{"compound": "interstitial chlorine segregated at the NiGe(212)/Ge(001) interface", "system": "1.55×10¹⁴ per cm²", "method": "HSE06 hybrid DFT", "remark": "another sort of site lies lower; a coarse k-mesh; an idealized interface; the same calculation in r2SCAN failed its lab check", "shift of the electron barrier (doped less clean) [eV]": -0.15}
{"compound": "C49-TiSi2(021) contact to Si(110) with interstitial oxygen at the interface", "system": "1.19×10¹⁴ per cm²", "method": "r2SCAN meta-GGA", "remark": "another sort of site lies lower; an idealized interface; this method failed its lab check", "shift of the electron barrier (doped less clean) [eV]": -0.04}
{"compound": "O interstitial at the PtSi(110)/Si0.5Ge0.5(111) interface", "system": "1.25×10¹⁴ per cm²", "method": "r2SCAN meta-GGA", "remark": "another sort of site lies lower; the Fermi level reaches a band edge; an idealized interface; this method failed its lab check", "shift of the electron barrier (doped less clean) [eV]": -0.02}
{"compound": "Au(001)/β-Ga2O3(100) interface with Si on the Ga site", "system": "0.71×10¹⁴ per cm²", "method": "r2SCAN meta-GGA", "remark": "the Fermi level reaches a band edge; an idealized interface; this method failed its lab check on Si and Ge", "shift of the electron barrier (doped less clean) [eV]": -0.18}